DFT results

[LDA] silicon (111) surface strained by −1% with hydrogen on two-thirds of its sites and fluorine on the rest: E_grafting = -0.294 eV per site